Q: What does r2SCAN+rVV10 give for a zirconium adatom on copper (110) (remark: the adatom is metastable, as it's lower once it enters or rearranges the surface)?
A: The energy change when the adatom swaps with a surface atom is -0.666 eV.

Q: What does r2SCAN+rVV10 give for an aluminum adatom on silver (100)?
A: The energy change when the adatom swaps with a surface atom is -0.046 eV.

Q: What does RPBE give for a cobalt adatom on iron (100)?
A: The energy change when the adatom swaps with a surface atom is 0.209 eV.

Task: estimate the r2SCAN+rVV10 result for a single W adatom on Ta(110) with Zn in a quarter of its top layer (remark: the added element's arrangement is assumed).
Answer: energy change when the adatom swaps with a surface atom -2.095 eV